| compound | symmetry | theory | lowest q = 0 optical phonon frequency ν$_{opt}$ (minus sign if imaginary) [cm^-1] |
|---|---|---|---|
| monoclinic Ga$_2$Se$_3$S$_2$ | Cm, no. 8 | MACE-MPA-0+D3(BJ) (machine-learned potential) | -122.8 |